{"formula": "NiPt2", "sg": "P-3m1", "case": "compare: elements", "xc": "RPBE", "DFT-RPBE band gap energy Eg [eV]": 0.00}
{"formula": "antiperovskite La₃AlC", "case": "compare: mixture", "xc": "RPBE", "DFT-RPBE band gap energy Eg [eV]": 0.00}
{"formula": "AlCr2N3", "sg": "P-3m1", "case": "compare: mixture", "xc": "RPBE", "DFT-RPBE band gap energy Eg [eV]": 0.90}
{"formula": "Hf₄Zr₁₆O₃₇S", "sg": "P1", "case": "compare: mixture", "xc": "RPBE", "DFT-RPBE band gap energy Eg [eV]": 1.27}
{"formula": "RbMoO₃", "sg": "Pm-3m", "case": "compare: mixture", "xc": "RPBE", "DFT-RPBE band gap energy Eg [eV]": 0.00}
{"formula": "LaRuSi₂", "sg": "Cmcm", "case": "compare: structure", "xc": "RPBE", "DFT-RPBE band gap energy Eg [eV]": 0.00}
{"formula": "MgGe(BO₃)₂", "sg": "R-3", "case": "compare: mixture", "xc": "RPBE", "DFT-RPBE band gap energy Eg [eV]": 4.11}